Computed values

Q: What does r²SCAN give for an In atom (bonded to 5 O; 3.35 Å from the defect) at interstitial H (charge -1; as a hydroxyl; nearest metals Zn at 2.5 Å, In at 2.6 Å, In at 2.8 Å, In at 2.9 Å and In at 3.3 Å) in amorphous phase of In-Ga-Zn-O with 10:1:1 cation stoichiometry (remark: not checked against measurements; a learned potential made the glass; it may ionize in a larger cell; metals trap two of the electrons, and in HSE06 such forms are almost never as stable as charge +1; without the cell's charged background, about 0.2 eV higher per unit of positive charge; with the core hole its sign may differ)?
A: The initial-state In 1s core-level binding energy shift relative to the In average in the defect-free film is 0.21 eV and the initial-state In 1s core-level binding energy shift relative to the same atom in the defect-free structure is 0.01 eV.

Task: estimate the HSE06 result for the O3≡Si• center with its central Si replaced by Al near the polar-face 4H-SiC/SiO₂ interface (4.6 Å into the amorphous SiO2 from interface 1, the Si face, (0001), of 4H-SiC against SiO2) (remark: one site in one model).
Answer: net magnetic moment (spin only) in charge state 0 0.00 Bohr magnetons, shortest bond length of the Al atom, to O, charge state 0 1.660 Å and intrinsic atomic orbital (IAO) partial charge of Al in charge state 0 1.43 e

Task: estimate the r2SCAN on HSE06 geometries result for a nearest-neighbor Mg_Hf–W_Hf pair in hafnium zirconium oxide (HfZrO₄) in Pc (polar orthorhombic phase, Hf and Zr in alternate (001) planes, charge +1, spin 1/2, about C1 symmetry, nucleus: Hf with 7 O at 2.02 to 2.28 Å, 2.28 Å from the atom with the most spin).
Answer: Voronoi atomic spin population ρ -0.012 electrons

Task: estimate the r²SCAN result for N trapped at a vacancy of W in WSi2 in I4/mmm (N next to 4 Si) (remark: rough, from a coarse k-mesh).
Answer: trace of the relaxation volume tensor 0.8 Å3

Q: What does LAK on r2SCAN geometries give for an O atom (neighbours Ga at 1.83 Å (which has 4 O), Ga at 1.87 Å (4 O), Ga at 2.18 Å (6 O); 2.01 Å from the defect) at an O vacancy (charge +2; the missing O was bonded to 2 Ga and 1 Zn; nearest metals Zn at 1.6 Å, Ga at 2.2 Å, Ga at 2.6 Å, Zn at 3.2 Å and Ga at 3.3 Å) in amorphous Ga-Zn-O with Ga:Zn = 1:1 (remark: such values missed their lab check; a learned potential made the glass; includes a lasting rearrangement of the glass)?
A: The ¹⁷O C_Q is 4.53 MHz and the EFG asymmetry parameter η is 0.77.

Task: estimate the r²SCAN result for vacancy-mediated sodium diffusion in tantalum aluminum carbide (Ta₂AlC) in P6₃/mmc (on Al's site, paired with a vacancy of Al) (remark: not checked against measurements).
Answer: solute–vacancy binding energy (positive = attractive) -0.13 eV

Q: What does PBE0-D3(BJ) on r2SCAN+rVV10 geometries give for the reaction Si-Si + HCl → Si-Cl + H-Si of one molecule with one Si-Si bond in glassy SiO_x at x = 1.75 (Si₄₀O₇₀ structural model) (at one 2.29 Å bond picked as typical, with the attacked Si bonded to 3 O and 1 Si, and the leaving Si to 3 O and 1 Si at angles of 108°, 109° and 111° to the bond) (remark: not checked against measurements; the glass is a bond-switching model)?
A: The reactant complex energy with respect to the isolated molecule and the empty glass is -0.41 eV.

Task: estimate the ωB97M-V/SMD//B3LYP-D4 result for the aqueous reaction of water with the SiBN model cluster SiF₃-NHBH₂ that breaks the Si–N bond (3 further explicit waters, in pure water, associative path) (remark: this method missed its lab check; the change with temperature is unreliable; ωB97M-V's Si-N barriers are far below those from measured etch rates).
Answer: free energy of activation ΔG_act (80 °C, max. rise from reactants or any prior minimum) 60.9 kJ mol⁻¹, log₁₀(k_TST/s⁻¹) per bond (pure H₂O, 80 °C) 3.9, free energy of activation ΔG_act (160 °C, max. rise from reactants or any prior minimum) 74.0 kJ mol⁻¹ and log₁₀(k_TST/s⁻¹) per bond (pure H₂O, 160 °C) 4.0

Task: estimate the PBEsol ΔSCF on r2SCAN+rVV10 geometries result for a C atom (bonded to 3 H and N; C-N 1.46 Å) of intact adsorbed Zr(NMe2)4 on clean m-HfO₂(-111) (coverage 0.76 per nm²) (remark: its lab check passed, but had no case like this).
Answer: C 1s binding energy (referenced to the vacuum level of the adsorbate-free surface, calibrated to one measured line) 290.78 eV

Task: estimate the PBEsol on rescaled r2SCAN geometries result for a self-supporting film (orientation (001), thickness 1.99 nm) of Al-Hf compound Al₃Hf in I4/mmm (D022 structure, 9 atomic layers, both faces Al-terminated, 300 K, current along [010]) (remark: not checked against measurements).
Answer: ballistic conductance per unit width 10.8 G₀/nm, ballistic Landauer conductance per cross-sectional area G/A 0.422 ×10¹⁵ S/m², area-normalized ballistic conductance relative to bulk 0.810 and electrical conductivity normalized to the bulk value for the same constant relaxation time 0.617

Q: What does r2SCAN+rVV10 give for the band of the Si-O stretch of OH bonded to Si (mixed with the motion of the slab's own bonds; the higher in wavenumber of 2 such; one mode per cell) at the reacting site after the step O-Ru(C5H5)* + H2O → O-Ru(OH)* + CpH (earlier: RuCp2 binds at O-H and loses Cp as CpH) on α-cristobalite SiO₂(101) surface with 4.9 single silanol groups per nm² (1.6 nm² cell) (remark: not checked against measurements; the product may have lower forms)?
A: The IIR per cell (E ⊥ surface) is 48 km/mol.

Task: estimate the r2SCAN + Landauer transport result for Mg at the Σ11 (113)[1-10] symmetric tilt grain boundary in fcc Al (substituting for Al, 7.56 solute atoms per nm²) (remark: this method missed its lab check on pure metals' clean boundaries; may not be converged).
Answer: increase in resistance-area product over the clean boundary 0.134 fΩ m², area-specific resistance 0.480 fΩ m², average electron reflection coefficient 40.8 % and area-normalised Landauer conductance, G/A 0.8503 ×10¹⁵ S/m²

Q: What does r2SCAN+rVV10 give for free-standing rs-AlN(110) (bulk space group Fm-3m, thickness of 10 cation layers) (2×2 cell, with 2 HF taken up on each face per 46 Å² cell) (remark: the same calculation in HSE06 missed its lab check; sensitive to the arrangement of H; the k-mesh can miss a band edge)?
A: The ionisation potential from the bulk valence band maximum averaged over the two faces is 5.26 eV.

Q: What does rev-vdW-DF2 give for the reaction Ir(MeCp)(cod)* → Ir(cod)* + (MeCp)* on Ir(111) precovered with 5.6 CO per nm² (1.61 nm² cell, cod: 1,5-cyclooctadiene) (remark: this method missed its lab check on clean surfaces' barriers; DFT didn't follow the whole path; the clean surface's value is doubtful)?
A: The ΔΔE_TS (covered − clean, each vs. gas phase) is 0.54 eV.

Q: What does rev-vdW-DF2 give for an ordered monolayer of the phosphonic acid C6H2F5O3P (R-PO(OH)2 → RPO3H* + ½ H2, R = pentafluorophenyl) on bare (111)-oriented gold surface (3.43 molecules per nm², 2 per cell) (remark: not checked against measurements; without the herringbone reconstruction)?
A: The reaction energy per molecule relative to the uncoated surface and gas-phase molecules (negative = favorable) is -0.74 eV, the reaction energy per unit area relative to the uncoated surface and gas-phase molecules (negative = favorable) is -2.5 eV/nm² and the Φ_bare is 5.47 eV.

Q: What does PBEsol give for (Al, Ta):Hf₀.₅Zr₀.₅O₂, antipolar orthorhombic Pbca, Al/(all cations) = 6.25%, Ta/(all cations) = 6.25% (clamped to the polar phase's (001) plane at -2% biaxial strain, in its own lowest orientation, one quasi-random Hf14Zr14Al2Ta2O64 cell) (remark: not checked against measurements)?
A: The ΔE vs. polar Pca21 film is -13.4 meV per formula unit.